shorted PbTiO3 FeCAP (P4mm phase, (001) orientation) with RuO2-terminated SrRuO3(001) on both sides, 21 cation planes thick, ending in PbO, cubic perovskite SrRuO3 strained to fit the film, abrupt single-domain model, planes counted from the interface that the polarization points away from; r2SCAN+rVV10 (remark: not checked against measurements); mean cation Bader charge in cation plane 13: 1.43 e; mean cation Bader charge in cation plane 14: 2.30 e; mean cation Bader charge in cation plane 15: 1.43 e; mean cation Bader charge in cation plane 16: 2.30 e; mean cation Bader charge in cation plane 17: 1.43 e; mean cation Bader charge in cation plane 18: 2.30 e
shorted KNbO3 FeCAP (P4mm phase, (001) orientation) with NbO2-terminated SrNbO3(001) on both sides, 17 cation planes thick, ending in KO, cubic perovskite SrNbO3 strained to fit the film, abrupt single-domain model, polarity named as it started, planes counted from the interface that the polarization points away from; r2SCAN+rVV10 (remark: not checked against measurements; the film lost most of its polarization as it relaxed); mean cation Bader charge in cation plane 13: 0.83 e; mean cation Bader charge in cation plane 14: 2.82 e; mean cation Bader charge in cation plane 15: 0.83 e; mean cation Bader charge in cation plane 16: 2.80 e; mean cation Bader charge in cation plane 17: 0.83 e
short-circuited CoAl/PbTiO3/CoAl (001) heterostructure with Co-terminated CoAl and with PbTiO3 in the tetragonal P4mm phase, 17 cation planes thick, ending in TiO2, CsCl-type CoAl strained to fit the film, abrupt single-domain model, planes counted from the interface that the polarization points away from; r2SCAN+rVV10 (remark: not checked against measurements); mean cation Bader charge in cation plane 13: 2.30 e; mean cation Bader charge in cation plane 14: 1.43 e; mean cation Bader charge in cation plane 15: 2.30 e; mean cation Bader charge in cation plane 16: 1.43 e; mean cation Bader charge in cation plane 17: 1.98 e
shorted PbZr0.5Ti0.5O3 FeCAP (P4mm phase, (001) orientation) with NbO2-terminated SrNbO3(001) on both sides, 17 cation planes thick, ending in PbO, ordered alloy, cubic perovskite SrNbO3 strained to fit the film, abrupt single-domain model, planes counted from the interface that the polarization points away from; r2SCAN+rVV10 (remark: not checked against measurements); mean cation Bader charge in cation plane 13: 1.38 e; mean cation Bader charge in cation plane 14: 2.43 e; mean cation Bader charge in cation plane 15: 1.34 e; mean cation Bader charge in cation plane 16: 2.38 e; mean cation Bader charge in cation plane 17: 1.30 e
short-circuited Pt(001)/PbTiO3(001)/Pt(001) capacitor with a tetragonal P4mm film, 17 cation planes thick, ending in TiO2, fcc Pt strained to fit the film, abrupt single-domain model, with Zr in place of all the outermost cations at its top interface, polarized away from the top interface, planes counted from the interface that the polarization points away from; r2SCAN+rVV10 (remark: not checked against measurements); mean cation Bader charge in cation plane 13: 2.29 e; mean cation Bader charge in cation plane 14: 1.43 e; mean cation Bader charge in cation plane 15: 2.28 e; mean cation Bader charge in cation plane 16: 1.43 e; mean cation Bader charge in cation plane 17: 2.12 e
shorted BaTiO3 FeCAP (P4mm phase, (001) orientation) with SrO-terminated SrRuO3(001) on both sides, 17 cation planes thick, ending in TiO2, cubic perovskite SrRuO3 strained to fit the film, abrupt single-domain model, planes counted from the interface that the polarization points away from; r2SCAN+rVV10 (remark: not checked against measurements); mean cation Bader charge in cation plane 13: 2.30 e; mean cation Bader charge in cation plane 14: 1.56 e; mean cation Bader charge in cation plane 15: 2.30 e; mean cation Bader charge in cation plane 16: 1.56 e; mean cation Bader charge in cation plane 17: 2.29 e
short-circuited Fe(001)/BaTiO3(001)/Fe(001) capacitor with a tetragonal P4mm film, 17 cation planes thick, ending in BaO, bcc Fe strained to fit the film, abrupt single-domain model, planes counted from the interface that the polarization points away from; r2SCAN+rVV10 (remark: not checked against measurements); mean cation Bader charge in cation plane 13: 1.56 e; mean cation Bader charge in cation plane 14: 2.27 e; mean cation Bader charge in cation plane 15: 1.56 e; mean cation Bader charge in cation plane 16: 2.26 e; mean cation Bader charge in cation plane 17: 1.43 e
a shorted capacitor of tetragonal (P4mm) KNbO3 (001) between Ag(001) electrodes, 17 cation planes thick, ending in KO, fcc Ag strained to fit the film, abrupt single-domain model, planes counted from the interface that the polarization points away from; r2SCAN+rVV10 (remark: not checked against measurements); mean cation Bader charge in cation plane 13: 0.83 e; mean cation Bader charge in cation plane 14: 2.87 e; mean cation Bader charge in cation plane 15: 0.83 e; mean cation Bader charge in cation plane 16: 2.84 e; mean cation Bader charge in cation plane 17: 0.80 e